| Compound | Symmetry | System | Theory | Remark | Result | measured |
|---|---|---|---|---|---|---|
| Cu2CdSnTe3Se | Cm | - | hybrid DFT (HSE06) | - | calculated direct gap E_g^dir 0.68 eV; density 5.86 g/cm3; signed distance to the hull of all other phases (positive above) 9 meV/atom | - |
| CaFeSi4O10 | P4/ncc | - | r2SCAN+U | - | calculated direct gap E_g^dir 3.85 eV | - |
| gallium aluminum telluride (GaAlTe3) | Cc | - | fully quasi-harmonic phonons in HSE06 (with r2SCAN's k-mesh correction) | - | full-QHA orientation-averaged linear expansion coefficient α_L at 300 K with the HSE06 hybrid functional 10.7 ppm/°C | - |
| zinc aluminum sulfide (Zn3Al2S6) | R3 | - | DFT (r2SCAN) | - | r2SCAN-BTE phonon thermal conductivity at 300 K, maximised over all directions 11.55 W/(m·K) | - |
| copper zinc indium selenide (CuZn2InSe4) | I-42m | - | hybrid DFT (HSE06) | - | ΔH_f -0.73 eV per atom | - |
| ScMgIn intermetallic | P63/mmc | - | r2SCAN+rVV10 | - | net magnetic moment μ 0.00 μB per atom | - |
| chalcopyrite BeSiAs2 | I-42d | - | DD-RSH-CAM with spin-orbit coupling | - | calculated electronic band gap 1.58 eV | - |
| NbICl3 | Immm | (0 1 1) facet | r2SCAN+rVV10 | - | ionization potential (IP) 6.47 eV | - |
| Y2Ge | P-62m | (11-21) surface | DFT (r2SCAN) | - | E_surf 1.11 J/m² | - |
| hafnium titanium oxide (Hf2TiO6) | P42/mnm | - | hybrid DFT (HSE06) | - | calculated direct gap E_g^dir 4.41 eV; calculated band gap in the presence of spin-orbit coupling 4.35 eV; density 7.84 g/cm3; signed distance to the hull of all other phases (positive above) 52 meV/atom | - |
| MgCr4Se8 | F-43m | - | DFT (r2SCAN) | - | mean atomic volume 22.0 A^3/atom | - |
| In4BiAs3 | P-43m | - | r2SCAN+rVV10 | - | bulk modulus K 53 GPa | - |
| Bi2O2(SO4) | C2/c | - | hybrid DFT (HSE06) | - | calculated direct gap E_g^dir 4.35 eV | - |
| Ag2CdSiS4 | I-42m | - | AMSET without the carriers' screening of phonons (r2SCAN's bands fitted to HSE06's, with spin-orbit coupling) | - | Fröhlich scattering fraction for holes in the impurity-free crystal at 300 K 83 %; AMSET p-type PF_best/PF_worst at 300 K and the optimal doping for the best axis 22.5; p-type PF_max (AMSET, best axis, 300 K) 7.0 μW/(cm K²); AMSET-predicted p-type electrical conductivity at a carrier density of 10¹⁹ cm⁻³ and T = 300 K 15 S/cm; μ_p from AMSET at 300 K and 10¹⁹ holes/cm³ 9 cm²/(V s) | - |
| CdIn2GeN4 | Pmn21 | (1 1 0) facet | DFT (r2SCAN) | - | ionization potential (IP) 5.25 eV | - |
| rhodium tin sulfide (RhSnS) | P21/c | (0 0 1) facet | DFT (r2SCAN) | - | work function 4.78 eV | - |
| lanthanum nickel silicide (La3Ni2Si3) | Cmcm | - | DFT (r2SCAN) | - | bulk modulus K 65 GPa | - |
| BaYCuTe3 | Cmcm | - | AMSET (on r2SCAN's bands) | - | photodiode electron mobility μ_n 30.3 cm²/(V s); photodiode hole mobility μ_h 42.1 cm²/(V s) | - |
| lanthanum aluminum carbide (La3AlC3) | Pnma | - | DFT (r2SCAN) | - | average C_abs/V of a small sphere in water (λ = 400–700 nm) 10.4 μm² per μm³ | - |
| LiNiPO4 | Cmcm | (0 1 1) facet | r2SCAN+U | - | E_surf 0.92 J/m² | - |
| K3BaNb4O12 | Im-3m | - | r2SCAN+rVV10 | - | net magnetic moment μ 0.00 μB per atom | - |
| FeIr3 intermetallic | Pm-3m | - | DFT (r2SCAN) | - | net magnetic moment μ 0.00 μB per atom | - |
| platinum indium selenide (Pt2InSe3) | P-3m1 | - | r2SCAN+rVV10 | - | bulk modulus K 64 GPa | - |
| Sc5OsZn4 | R-3m | - | DFT (r2SCAN) | - | net magnetic moment μ 0.00 μB per atom | - |
| NaNd(CO3)2 | Pmc21 | (0 1 0) facet | r2SCAN+rVV10 | - | E_surf 1.00 J/m² | - |
| LuPdGa2 intermetallic | Cmcm | - | the bands' velocities (r2SCAN, with PBEsol's spin-orbit correction) | - | r2SCAN plasma frequency 4.67 eV | - |
| iron aluminum silicide (Fe5Al4Si) | C2/m | - | DFT (r2SCAN) | - | ΔH_f -0.19 eV per atom | - |
| chalcopyrite BeGeN2 | - | - | DFT (r2SCAN) | - | mean atomic volume 9.2 A^3/atom | - |
| PdSe2 | C2/c | - | hybrid DFT (HSE06) | - | calculated direct gap E_g^dir 1.02 eV; density 6.90 g/cm3; signed distance to the hull of all other phases (positive above) 36 meV/atom | PdSe2 (distorted pyrite-type orthorhombic, Pbca): density = 6.77 g/cm³ |
| neodymium antimonide (Nd2Sb) | I4/mmm | - | r2SCAN+rVV10 | 4f moments left out | net magnetic moment μ 0.24 μB per atom | - |
| Zr2SeS2 | C2/m | - | DFT (r2SCAN) | - | net magnetic moment μ 0.00 μB per atom | - |
| CrTi4N5 | I4/m | - | DFT (r2SCAN) | - | mean atomic volume 9.4 A^3/atom | - |